{"compound": "germanium dioxide (GeO₂)", "space_group": "C2/m", "system": "(001) face, 10.6 Å thick film", "method": "AM05", "IP [eV]": 8.1}